Computed values

Ag2Te2Se [C2/m]; LDA (VWN); D(E) averaged from about 0.2 eV below to about 0.2 eV above EF 0.552 states/eV per atom
MgSiO3 post-perovskite [Cmcm], -1% biaxial strain in the (001) plane; rigid-ion Morse (force field); strain energy 2.189 meV per atom; average of the two in-plane principal stresses (tension taken as positive) -4.161 GPa
Mo2WSe6 [#187], (0001)-plane biaxial strain: +3%; r2SCAN+D3(BJ); computed band-gap energy 0.59 eV
PtRu9 [#187], +5.4% shear, axes [1-100] and [11-20]; PBEsol; D(E) averaged from about 0.2 eV below to about 0.2 eV above EF 0.852 states/eV per atom; strain energy 23.53 meV per atom; shearing stress (τ) 10.47 GPa
PbGe3O8 [#12], uniaxial strain ε = -1.6% along [010]; PET-OMat-S+D3(BJ) (machine-learned potential); strain energy 2.793 meV per atom; σ (uniaxial, tension positive) -5.241 GPa
Mo2WGe2Si4 [#12]; MS-B86bl; computed band-gap energy 0.00 eV
SnO2 (tin(IV) oxide) [#227]; GW (G₀W₀@PBE); computed band-gap energy 3.60 eV [experiment: SnO2 (P42/mnm): band gap = 3.6 eV (n-type)]
BaPd2AsSb [I4/mmm]; SG4 (remark: doubtful: it includes the strain energy of another functional's geometry); formation energy from the elements -0.80 eV atom⁻¹
Hf2TaGe6 [C222]; HSE06; D(E) averaged from about 0.2 eV below to about 0.2 eV above EF 0.238 states/eV per atom
Ag2CdSnTeS2Se [Cm], +2.4% uniaxial strain along [010]; PBEsol; strain energy 1.801 meV per atom; σ (uniaxial, tension positive) 0.934 GPa
RuNb [#129]; r2SCAN; bulk modulus B0 223 GPa
Ag4PdCa5 [#123]; r2SCAN; D(E) averaged from about 0.2 eV below to about 0.2 eV above EF 0.573 states/eV per atom